Computed values

With r²SCAN, we obtain for a layer of carbon (7.1 atoms/nm²) sandwiched between two (110) surfaces of C11b-type MoSi2 (layers listed bottom to top, close-packed directions aligned) (remark: an idealized interface; a lower structure may exist) an electrons lost per unit area by the C (Bader analysis, negative if gained) of -7.8 e/nm².